Within PET-OMat-S (machine-learned potential), Ti4RuAlC2 in P-6m2 (remark: without LO-TO splitting) is found to have a highest zone-center phonon of 605 cm⁻¹. Within PET-MAD-S 1.6 (machine-learned potential), SrH2F4 in Fddd (remark: without LO-TO splitting) is found to have a highest zone-center phonon of 1603 cm⁻¹.